Simulation summary

r2SCAN+rVV10 run on Ni2SeS3 (P-3m1) finished: volume = 16 Å³ per atom
r2SCAN+U run on U2ScBa3O9 (Cm, monoclinic) finished: volume = 16 Å³ per atom
r2SCAN+U run on PuYPbO6 (P-31c, trigonal) finished: volume = 16 Å³ per atom
DFT-r2SCAN run on Zn7AgLa2 (P-4m2, tetragonal) finished: volume = 20 Å³ per atom